First-principles data

Crystal	Space group	System	Theory	Calculated minimum direct band gap [eV]
hafnium orthosilicate	I4_1/amd	pressurized to 10 GPa	PBE0	8.809
Cs2NaSbBr6	Fm-3m	-	hybrid DFT (HSE06)	3.417
Na2HfCl4Br2	I4/m	-	GW (G0W0 from PBE)	6.288
α-germanium monotelluride	R3m	pressurized to 2 GPa	PBE0	1.451
YSc3Ga2N6	P2/m	on the lattice of YSc3In2N6	DFT (r2SCAN)	0.813
BaMgSnSe4	P4/nbm	-	RS-DDH	3.116
ScAl5N6	P-4m2	under biaxial strain of +1.6% in the (110) plane	evGW@r2SCAN	4.597
ordered Mg0.25Hg0.75Se0.25Te0.75	R3m	-	HSEsol	0.326
TiGeO4	Cmmm	-	hybrid DFT (HSE06)	2.878
CsK4CuO2S	P4/mmm	in the unit cell of RbK4CuO2S	hybrid DFT (HSE06)	2.799
CsInRuH6	P312	-	optB88-vdW	2.120
RbNa2SbO4	I-42m	under biaxial strain of +1% in the (001) plane	HISS	5.334